DFT results

| formula | space group | case | functional | remark | result |
|---|---|---|---|---|---|
| Cd4HgSeTe4 | P1 | - | SCAN | doubtful: it includes the strain energy of another functional's geometry | ΔH_f -0.44 eV per atom |
| V3Cr4 | R3m | (11-20) surface plane, d_slab = 10.1 Å | HISS | doubtful: it includes the strain energy of another functional's geometry | E_surf 3.52 J m-2 |
| BaGa3Al | - | (100) film, about 11 Å thick | DFT (PBEsol) | - | work function φ 3.58 eV |
| Mn4C | Pm-3m | neutral Mn vacancy (14-fold site), C-rich limit, 40-atom supercell | r2SCAN meta-GGA | doubtful: a reported test of magnetic order or of stability may not show what is said of it | formation energy E_f 1.88 eV |